{"compound": "4H-carborundum", "system": "defect pair of substitutional gallium on the silicon site and a silicon-on-carbon antisite, 4H polytype, charge 0, spin 1/2, on the hexagonal site of Si and the quasi-cubic site of C, about Cs symmetry, nucleus: Si with 3 Si at 2.15 to 2.16 Å and 1 Ga at 2.29 Å, part of the defect and with the most spin", "method": "HSE06", "remark": "the isotropic part lacks core polarization", "²⁹Si Fermi contact term [MHz]": -42.9, "²⁹Si anisotropic hyperfine parameter b (with A∥ = a + 2b) [MHz]": -56.2}
{"compound": "diamond cubic elemental silicon", "system": "defect pair of platinum at a substitutional site and tellurium at a substitutional site, charge +1, spin 1/2, about Cs symmetry, nucleus: Si with 4 Si at 2.35 to 2.37 Å, 3.88 Å from the atom with the most spin, mean of 2 alike", "method": "HSE06", "remark": "the isotropic part lacks core polarization", "²⁹Si Fermi contact term [MHz]": -33.9, "²⁹Si anisotropic hyperfine parameter b (with A∥ = a + 2b) [MHz]": -5.03}
{"compound": "β-trisilicon tetranitride", "system": "defect pair of a silicon-on-nitrogen antisite and substitutional titanium on the silicon site, charge +3, spin 1, on the N site with 3 Si at a mean 1.74 Å, about Cs symmetry, nucleus: Si with 4 N at 1.70 to 1.79 Å, 3.13 Å from the atom with the most spin, mean of 2 alike", "method": "DD-PBE0 on HSE06 geometries", "remark": "the isotropic part lacks core polarization", "²⁹Si Fermi contact term [MHz]": -2.04, "²⁹Si anisotropic hyperfine parameter b (with A∥ = a + 2b) [MHz]": -0.45}
{"compound": "hafnon (hafnium orthosilicate)", "system": "substitutional bismuth on the hafnium site, charge 0, spin 1/2, about D2d symmetry, nucleus: Si with 4 O at 1.62 to 1.63 Å, 3.67 Å from the atom with the most spin, mean of 4 alike", "method": "PBEsol on HSE06 geometries", "remark": "the isotropic part lacks core polarization", "²⁹Si Fermi contact term [MHz]": -7.27, "²⁹Si anisotropic hyperfine parameter b (with A∥ = a + 2b) [MHz]": -1.32}
{"compound": "α-quartz silicon dioxide", "space_group": "P3_221", "system": "defect pair of substitutional magnesium on the silicon site and potassium at an interstitial site, charge 0, spin 1/2, about C1 symmetry, nucleus: Si with 4 O at 1.60 to 1.63 Å, 1.63 Å from the atom with the most spin", "method": "PBEsol on HSE06 geometries", "remark": "HSE06, which gave the structure, may spread the hole too far; the isotropic part lacks core polarization", "²⁹Si Fermi contact term [MHz]": 21.6, "²⁹Si anisotropic hyperfine parameter b (with A∥ = a + 2b) [MHz]": -0.85}
{"compound": "Si2N2O", "space_group": "Cmc21", "system": "Cr on Si's site, charge +1, spin 1/2, about C1 symmetry, nucleus: Si with 1 O at 1.61 Å and 3 N at 1.71 to 1.76 Å, 2.97 Å from the atom with the most spin", "method": "r2SCAN on HSE06 geometries", "remark": "the isotropic part lacks core polarization", "²⁹Si Fermi contact term [MHz]": -15.9, "²⁹Si anisotropic hyperfine parameter b (with A∥ = a + 2b) [MHz]": -1.42}